crystal, case, functional, remark, Ge–H bond length [angstrom], shortest Ge–Ge bond length [angstrom], length of the longest germanium–germanium bond [angstrom], d(Ge–O_ads) [angstrom]
"Ge(100)-(2×1), with one H on each dimer atom", "surface Ge atom (bonded to H and 2 Ge, and to O of the adsorbate; 0.1 Å above the adsorbate-free surface's top heavy atom; one of 2 alike) beside reacted O2 (inserted into a surface Ge-Ge bond), coverage 0.78 per nm²", r2SCAN+rVV10, other products may be lower, 1.54, 2.43, 2.45, 1.83